Simulation summary

BiInSe3 (C2/m), sheet, 2 layers by PBE+D3(BJ) => mean nearest-neighbour distance 2.772 angstrom, distance between the outermost atomic planes 16.16 angstrom, mean interlayer distance 9.389 angstrom
orthorhombic InGa₃AlAs₅ (indium gallium aluminum arsenide) (Imm2) by PBEsol => longitudinal sound speed in the polycrystalline material 4.812 km s⁻¹, transverse acoustic velocity vT in polycrystalline form 2.736 km s⁻¹, elastic Debye temperature θD 314.8 K
ScNb2VB4 (Amm2) by MACE-MPA-0 (machine-learned potential) => lowest zone-center optical phonon frequency (negative if imaginary) 178.6 cm^-1
rhombohedral WSSe (R3m), atomically thin sheet, thickness 1 layer by HSE06 (remark: doubtful) => ionization energy 6.20 eV
rhombohedral InSc₂GaO₆ (indium scandium gallium oxide) (R3) by PBE (remark: doubtful) => reciprocal of the direction-averaged inverse hole effective mass 2.155 m0
MnP-type NiSi (010) (Pnma), slab thickness = 6.8 Å by PBE => mean nearest-neighbour distance 2.271 angstrom, slab thickness between the outermost nuclei 4.983 angstrom, shortest interatomic distance d_min 2.255 angstrom
orthorhombic TaWMoSi₆ (tantalum tungsten molybdenum silicide) (Fmm2), neutral Si monovacancy (next to 3 Mo, 5 Si, 1 Ta and 1 W), 27-atom supercell by WC (remark: doubtful: the average over energy may be far from the value at the Fermi level itself, and can even change the other way) => density of states N(E) averaged over approximately EF ± 0.4 eV 0.350 states/eV per atom
Sb6SeTe8 (P1) by PBE+D3(BJ) => calculated widest band gap in the vicinity of the Fermi level 0.315 eV, calculated occupied-unoccupied gap 0.315 eV
tetragonal TiAu₄ intermetallic (I4/m), (001) surface, slab thickness = 5.9 Å by PET-OMat-S (machine-learned potential) => surface energy γ 1.36 J/m²
hexagonal NbMoS₄ (niobium molybdenum sulfide) (P-6m2) by LDA (VWN) => calculated energy band gap 0.00 eV
4H-ZnS (11-20), slab thickness = 5.7 Å by PBE => calculated energy band gap 3.07 eV; vs measured: bulk ZnS (4H, P63mc): band gap = 3.85 eV
MnFe2CoNi2 (P2/m) by LDA (VWN) => density of states N(E) averaged over approximately EF ± 0.2 eV 0.868 states/eV per atom, DOS spin polarization near EF -43.92 %, largest local magnetic moment (spin contribution) 3.025 μ_B